We ran DFT (PBEsol) on ordered Cd0.25Zn0.75S0.75Se0.25 (P3m1, no. 156) and found that its theoretical width of the largest electronic gap close to EF is 1.307 eV and its theoretical gap between the highest occupied and lowest unoccupied levels is 1.307 eV.
We ran DFT-LDA on InSeO3F (P21/m, no. 11) (remark: doubtful: it includes the strain energy of another functional's geometry) and found that its enthalpy of formation is -1.50 eV per atom.
When the NiPt2CoFe4 (1 1 0) surface (P4mm, no. 99) (7.5 Å thin film) is calculated with DFT (r2SCAN), the surface energy per unit area is 2.30 J/m^2.
When V7Pd (Im-3m) is calculated with mBEEF, the V/N is 13.3 A^3/atom.
When the ScSbTe3 (0 1 0) surface (Pnma, no. 62) (4.2 Å thin film) is calculated with DFT (r2SCAN), the VBM depth below vacuum is 5.62 eV.
We ran HSEsol on the (110) surface of Ir3Ni (Pmmm) (4.4 Å film) (remark: doubtful: it includes the strain energy of another functional's geometry) and found that its surface energy per unit area is 2.79 J/m^2.
We ran r2SCAN+D3(BJ) on a sheet of In2S3 (Cmc21) (1 layer) and found that its electron affinity is 4.73 eV.
When a strontium substitutional on titanium in LiNbO3-type TiMgO3 (1 out of 8) is calculated with PBEsol+U, the M_tot per cell is 2 μB and the maximum local spin moment is 0.505 μB.